Simulation summary

ThScZn2Ga2 [P-3m1] was studied in r²SCAN, where its Zn 3d PDOS per atom integrated over occupied states equals 9.9, its occupied Zn 3d band centre relative to EF equals -7.61 eV, its Ga 4s PDOS per atom integrated over occupied states equals 1.3, its occupied Ga 4s band centre relative to EF equals -6.79 eV, its Ga 4p PDOS per atom integrated over occupied states equals 2.9 and its occupied Ga 4p band centre relative to EF equals -2.46 eV.

Within r²SCAN, Na3BaSi3 [P6_3/m] is found to have a closest Si–Si contact distance of 2.39 Å, a NN Na–Si separation of 3.09 Å and a NN Ba–Si separation of 3.42 Å.

Within r²SCAN, NbMn4Ni15 [P4/mmm] is found to have a cell volume per atom of 11.4 Å³/atom.

CsRb2PbBr5 [Immm] was studied in HSE, where its theoretical bandgap equals 3.39 eV.

NaLi2TlI4 [I-42m] was studied in r²SCAN+rVV10 shifted to the HSE06 gap, where its ordinary refractive index at 589 nm equals 1.90 and its refractive index along the c axis at 589 nm equals 1.93.

Within r²SCAN, Ca3Ag2InAl6 [R-3m] is found to have a ΔEf of -0.34 eV per atom.

Within r²SCAN, GaPO4 [R-3] is found to have an electron effective mass m* of 0.66 m_e.

Within r²SCAN, Ba5Si6 [Cmmm] is found to have a Bader volume averaged over Ba sites of 30.2 Å3 and a Bader volume averaged over Si sites of 29.2 Å3.

V8Al4C3N [P-3m1] was studied in r²SCAN, where its Im ε_inter at ħω = 3 eV equals 16 and its Im ε_inter at ħω = 5 eV equals 13.

Within r²SCAN, Pr4O4(AsO4)Br [P4_2/m] is found to have an abs(CQ) for Br of 70.0 MHz and a highest Br NQR frequency of 35.1 MHz.

Within r²SCAN, Sc6As3SeS2 [C2/m] is found to have a Se-site Vzz of 1.55 ×10²¹ V/m², a Se quadrupolar asymmetry parameter ηQ of 0.91, a S-site Vzz of -0.69 ×10²¹ V/m², a S quadrupolar asymmetry parameter ηQ of 0.52, an abs(CQ) for S of 1.16 MHz and a highest S NQR frequency of 0.604 MHz.

spinel CdCr2O4 [Fd-3m] was studied in r²SCAN+U, where its mean Bader effective charge QB of Cd equals 1.28 e, its mean Bader effective charge QB of Cr equals 1.86 e and its mean Bader effective charge QB of O equals -1.25 e.